Simulation summary

We ran r2SCAN+rVV10//rev-vdW-DF2 on the surface reaction SiCl$_{2}$I$_{2}$_ads → SiClI$_{2}$_ads + Cl_ads on NiSi(111), Ni/Si termination (remark: the same calculation in rev-vdW-DF2 missed its lab check; a lower path, on which other bonds change too, may exist; only an estimate, as no saddle converged) and found that its E$_{a}$ from the adsorbed reactant is 0.53 eV and its saddle-point energy with respect to the gaseous reactant is -0.20 eV. We ran rev-vdW-DF2 on the reaction CNH* → CN* + H* on Co/Si-terminated CoSi(100) (remark: this method missed its lab check) and found that its E$_{a}$ from the adsorbed reactant is 1.09 eV. We ran RPBE//rev-vdW-DF2 on the elementary step AlHI* + * → AlI* + H* on Mo(110) (remark: an adsorbate has partly split) and found that its E$_{a}$ from the adsorbed reactant is 0.01 eV. When CH$_{3}$* dissociation into CH$_{2}$* and H* on the Si-terminated C49-TiSi$_{2}$(021) surface (a < c < b) is calculated with optB88-vdW//rev-vdW-DF2 (remark: the same calculation in rev-vdW-DF2 missed its lab check), the E$_{a}$ from the adsorbed reactant is 0.94 eV. When the reaction Ta(NH2)(HF)F* → Ta(NH2)F* + HF* on N-terminated ε-TaN(10-11) is calculated with r2SCAN+rVV10//rev-vdW-DF2 (remark: the same calculation in rev-vdW-DF2 missed its lab check; freeing the products takes more than this barrier; a reactant or product has no intact minimum), the E$_{a}$ from the adsorbed reactant is 0.10 eV. When the reaction Al(CH3)Cl2* → Al(CH3)Cl* + Cl* on Al-terminated θ-CuAl2(001) is calculated with RPBE//rev-vdW-DF2, the E$_{a}$ from the adsorbed reactant is 0.27 eV and the saddle-point energy with respect to the gaseous reactant is -0.66 eV. When the dissociation of adsorbed RhCl(CO)$_{2}$ to adsorbed RhCl(CO) and CO on the Rh(111) surface with CH$_{3}$ preadsorbed at a coverage of 6.0 nm⁻² (1.01 nm² cell) is calculated with RPBE//rev-vdW-DF2 (remark: the barrier may be too high, as the path starts above the reactants' lowest state; the layer rearranges into a higher form than its reference, and a lower one may exist; the search may have missed a lower arrangement of the layer), the E$_{a}$ from the adsorbed reactant is 0.59 eV, the saddle-point energy with respect to the gaseous reactant is -0.41 eV and the transition-state destabilisation relative to the clean surface, both energies referenced to the gas (positive = less stable) is 1.25 eV. We ran rev-vdW-DF2 on the decomposition of surface-bound Nb(CH$_{2}$)(CH$_{3}$) to surface-bound Nb(CH$_{3}$) and CH$_{2}$ on silicon-terminated NbSi$_{2}$(10-12) (remark: this method missed its lab check) and found that its E$_{a}$ from the adsorbed reactant is 0.75 eV. We ran rev-vdW-DF2 on c-[CCHCHCHCHCH]* → CHCHCHCCHCH* on Ru(10-11) (remark: this method missed its lab check) and found that its E$_{a}$ from the adsorbed reactant is 1.07 eV. When the reaction chain-C6* → CCCCC* + C* on Al/Co-terminated CoAl(110) (chain-C6: a chain of bare carbon atoms) is calculated with optB88-vdW//rev-vdW-DF2 (remark: the same calculation in rev-vdW-DF2 missed its lab check), the E$_{a}$ from the adsorbed reactant is 1.47 eV. We ran optB88-vdW//rev-vdW-DF2 on the reaction N(CH$_{3}$)$_{2}$(a) → CH$_{3}$NCH$_{2}$(a) + H(a) on δ-Ni$_{2}$Si(100), Ni termination, b < a < c axis convention (remark: the same calculation in rev-vdW-DF2 missed its lab check) and found that its E$_{a}$ from the adsorbed reactant is 0.85 eV. We ran rev-vdW-DF2 on the reaction cyclo[C(CH2CH3)CH2CH2CHCH]* → EtCpH* + H* on Co(0001) (EtCpH: 1-ethylcyclopentadiene) (remark: this method missed its lab check) and found that its E$_{a}$ from the adsorbed reactant is 0.29 eV. We ran r2SCAN+rVV10//rev-vdW-DF2 on the surface reaction OSiO_ads → SiO_ads + O_ads on NiAl(110), Al/Ni termination (remark: the same calculation in rev-vdW-DF2 missed its lab check) and found that its E$_{a}$ from the adsorbed reactant is 0.99 eV. When CCHNCC* dissociation into CCHNC* and C* on Ni(111) is calculated with RPBE//rev-vdW-DF2, the E$_{a}$ from the adsorbed reactant is 1.43 eV. We ran r2SCAN+rVV10//rev-vdW-DF2 on breakdown of NH$_{2}$NH already adsorbed on N/Ti-terminated TiN(100) into NH$_{2}$* and NH* (remark: the same calculation in rev-vdW-DF2 missed its lab check) and found that its E$_{a}$ from the adsorbed reactant is 0.86 eV. We ran RPBE//rev-vdW-DF2 on the reaction HCN* → CH* + N* on W(110) and found that its E$_{a}$ from the adsorbed reactant is 0.98 eV and its saddle-point energy with respect to the gaseous reactant is -1.89 eV. We ran optB88-vdW//rev-vdW-DF2 on the HCl dissociation step (HCl* → Cl* + H*) on IrSi(011) with Si termination in the b < a < c setting (remark: the same calculation in rev-vdW-DF2 missed its lab check) and found that its E$_{a}$ from the adsorbed reactant is 0.11 eV and its saddle-point energy with respect to the gaseous reactant is -0.26 eV. We ran RPBE//rev-vdW-DF2 on H atom transfer from adsorbed CH$_{3}$N to the Al-terminated Al$_{3}$Ti(110) surface, leaving CH$_{2}$N* and found that its E$_{a}$ from the adsorbed reactant is 1.25 eV. When the decomposition of surface-bound AlH(CH$_{3}$)$_{2}$F to surface-bound AlH(CH$_{3}$)F and CH$_{3}$ on aluminum-terminated Al$_{3}$Ta(110) is calculated with RPBE//rev-vdW-DF2, the E$_{a}$ from the adsorbed reactant is 1.19 eV. We ran rev-vdW-DF2 on the surface reaction CHNH$_{2}$_ads → CHNH_ads + H_ads on Ti$_{5}$Si$_{3}$(0001), Si/Ti termination (remark: this method missed its lab check; the program warned about an electronic state) and found that its E$_{a}$ from the adsorbed reactant is 1.11 eV. When the reaction SiClF* → SiCl* + F* on Si-terminated hexagonal MoSi2(10-11) is calculated with RPBE//rev-vdW-DF2, the E$_{a}$ from the adsorbed reactant is 0.39 eV. We ran r2SCAN+rVV10//rev-vdW-DF2 on the elementary step SiH$_{2}$Cl* + * → SiH$_{2}$* + Cl* on Cu(111) (remark: the same calculation in rev-vdW-DF2 missed its lab check) and found that its E$_{a}$ from the adsorbed reactant is 0.23 eV. We ran optB88-vdW//rev-vdW-DF2 on WOCl$_{3}$(ads) → WCl$_{3}$(ads) + O(ads) on Si-terminated tetragonal WSi$_{2}$(112) (remark: the same calculation in rev-vdW-DF2 missed its lab check; the surface itself rearranges; the saddle has no imaginary mode on a rigid slab; further bonds break past the saddle) and found that its E$_{a}$ from the adsorbed reactant is 0.26 eV. When the reaction TaH2(Cp)* → TaH(Cp)* + H* on Si-terminated TaSi2(10-12) is calculated with r2SCAN+rVV10//rev-vdW-DF2 (remark: the same calculation in rev-vdW-DF2 missed its lab check; the surface itself rearranges), the E$_{a}$ from the adsorbed reactant is 0.17 eV. We ran r2SCAN+rVV10//rev-vdW-DF2 on H atom transfer from adsorbed COOH to the Si-terminated CoSi$_{2}$(111) surface, leaving CO$_{2}$* (remark: the same calculation in rev-vdW-DF2 missed its lab check) and found that its E$_{a}$ from the adsorbed reactant is 1.13 eV. When the reaction Ir(MeCp)(cod)* → Ir(cod)* + (MeCp)* on Ir(211) (cod: 1,5-cyclooctadiene) is calculated with optB88-vdW//rev-vdW-DF2 (remark: the same calculation in rev-vdW-DF2 missed its lab check), the E$_{a}$ from the adsorbed reactant is 0.37 eV and the saddle-point energy with respect to the gaseous reactant is -3.88 eV. When the reaction cyclo[CCHCHCHCHCH]* → CHCHCHCHCHC* on Ru/Si-terminated CsCl-type RuSi(110) is calculated with r2SCAN+rVV10//rev-vdW-DF2 (remark: the same calculation in rev-vdW-DF2 missed its lab check), the E$_{a}$ from the adsorbed reactant is 1.63 eV. We ran optB88-vdW//rev-vdW-DF2 on the reaction TiI3* → TiI2* + I* on Al-terminated γ-TiAl(110) (remark: the same calculation in rev-vdW-DF2 missed its lab check) and found that its E$_{a}$ from the adsorbed reactant is 0.27 eV. We ran RPBE//rev-vdW-DF2 on the reaction CCCC* → CCC* + C* on Si-terminated MnP-type RhSi(011) (axes b < a < c) and found that its E$_{a}$ from the adsorbed reactant is 2.23 eV. We ran r2SCAN+rVV10//rev-vdW-DF2 on the reaction C2H5* → CH3CH* + H* on Si-terminated PtSi(011) (axes b < a < c) (remark: the same calculation in rev-vdW-DF2 missed its lab check) and found that its E$_{a}$ from the adsorbed reactant is 1.90 eV.